* α-cristobalite SiO2(101) with a single-silanol density of 4.9 nm⁻², band of the Si-O stretch of OH bonded to Hf and Si (one mode per cell) at the reacting site after the step O-HfCl3* + glycol → O-HfCl2(OCH2CH2OH)* + HCl (earlier: HfCl4 binds at O-H and loses Cl as HCl), 1.6 nm² cell: r2SCAN+rVV10 (remark: such values missed their lab check in r2SCAN+rVV10; the product may have lower forms) harmonic wavenumber 824 cm-1